First-principles data

Calculations on FeZr6Br14 [Cmce] with HSE yield a computed least direct gap of 2.20 eV and a computed band gap with spin-orbit coupling of 2.12 eV.
With HSE, we obtain for Sc2S2IBr [Pmm2] a computed least direct gap of 2.75 eV, a computed band gap with spin-orbit coupling of 2.56 eV and a computed least direct gap with spin-orbit coupling of 2.62 eV.
Calculations on RbScO2 [P63/mmc] with HSE yield a computed least direct gap of 5.57 eV and a computed band gap with spin-orbit coupling of 5.08 eV.
Calculations on LaCrSi [Pnma] with r²SCAN yield a computed least direct gap of 0.17 eV.
Calculations on C18H18Br2N2 [P21/c] with HSE yield a computed least direct gap of 4.18 eV and a computed band gap with spin-orbit coupling of 4.15 eV.
With HSE, we obtain for C10H12ClN3O [P-1] a computed least direct gap of 4.17 eV and a computed band gap with spin-orbit coupling of 4.13 eV.
Calculations on Na2CaCoCl6 [R3] with HSE yield a computed least direct gap of 4.68 eV.
Calculations on Rb3NpO4(OH)2·H2O [P21/c] with HSE yield a computed least direct gap of 3.68 eV, a computed band gap with spin-orbit coupling of 3.31 eV and a computed least direct gap with spin-orbit coupling of 3.31 eV.
With r²SCAN, we obtain for Sr2AcTaO6 [P21/c] a computed least direct gap of 4.58 eV and a computed band gap with spin-orbit coupling of 4.29 eV.
Calculations on RbAmTe2 [R-3m] with HSE yield a computed least direct gap of 0.98 eV.
Calculations on K2CdFeCl6 [P-1] with HSE yield a computed least direct gap of 3.55 eV.
Calculations on CaYbPBr [R3m] with HSE yield a computed least direct gap of 1.43 eV, a computed band gap with spin-orbit coupling of 0.80 eV and a computed least direct gap with spin-orbit coupling of 0.88 eV.
Calculations on PuSnBr5 [P21/m] with HSE yield a computed least direct gap of 2.82 eV.
Calculations on Cs2AuHI6 [I4/mmm] with r2SCAN+rVV10 yield a computed least direct gap of 1.00 eV and a computed band gap with spin-orbit coupling of 0.83 eV.
With HSE, we obtain for Mn(N2H5)2(SO4)2 [P-1] a computed least direct gap of 5.88 eV.
Calculations on C14H13N3O6 [P21] with HSE yield a computed least direct gap of 3.01 eV and a computed band gap with spin-orbit coupling of 3.01 eV.